With r2SCAN meta-GGA, we obtain for BaPb2SrO4 (Cmmm) (remark: doubtful: the cell and its end members may not have kept one structure) an energy of mixing from Ba3SrO4 and Pb3SrO4 in the Cmmm structure of -31.25 meV/atom.